Calculated properties

We ran EAM (force field) on the (100) facet of Pt8Co [No. 139] (16.5 Å film) and found that its surface energy is 2.54 J/m2.